* W4Ru5Ag intermetallic [No. 12], on the lattice of Nb4Ru5Ag: DFT (r2SCAN) mean distance to the nearest neighbour 2.632 Å, mean distance from the W site to its first shell of neighbours 2.881 Å
* KH2PO3Se [Cm], +2.4% shear strain between [100] and [010]: DFT (r2SCAN) mean distance to the nearest neighbour 1.519 Å, shortest distance from P to its first shell of neighbours 1.527 Å, longest distance from P to its first shell of neighbours 1.584 Å
* As2S3 [No. 11], on the lattice of Sb2S3: r2SCAN+D3(BJ) mean distance to the nearest neighbour 2.332 Å, mean distance from the As site to its 5 nearest neighbours 2.570 Å
* Co2Pd3Fe intermetallic [No. 25], -1.5% uniaxial strain along [001], other dimensions held: DFT (PBEsol) mean distance to the nearest neighbour 2.523 Å, shortest distance from Co to its first shell of neighbours 2.483 Å, longest distance from Co to its first shell of neighbours 2.834 Å
* Fe9Pt intermetallic [No. 187], on the lattice of Ru9Pt: DFT (PBEsol) mean distance to the nearest neighbour 2.634 Å, mean distance from the Fe site to its 12 nearest neighbours 2.668 Å
* Hf5Ag3 [P4/mmm], on the lattice of Hf5Pd3: DFT (r2SCAN) mean distance to the nearest neighbour 2.894 Å, mean distance from the Ag site to its 8 nearest neighbours 2.894 Å
* LaBr3 [Cmcm], on the lattice of NdBr3: rev-vdW-DF2 mean distance to the nearest neighbour 2.999 Å, mean distance from the La site to its 8 nearest neighbours 3.041 Å
* zirconium cobalt silicide ZrCo6Si6 [No. 191], +3.38% shear strain between [1-100] and [0001]: DFT (r2SCAN) mean distance to the nearest neighbour 2.327 Å, shortest distance from Zr to its first shell of neighbours 2.573 Å, longest distance from Zr to its first shell of neighbours 3.118 Å